DFT results

Calculations on an interstitial Si atom in rutile magnesium fluoride with HSE06 (remark: the guest may have taken a host atom's site) yield a nearest-neighbor Si-F distance (charge state -1) of 1.73 angstrom.